Simulation summary

compound	system	functional	peak power factor with holes at 300 K for 10 fs [μW/(cm K²)]
zincblende mercury selenide	temperature: 300, doping: 20	a relaxation time of 10 fs in PBEsol with spin-orbit coupling	5.6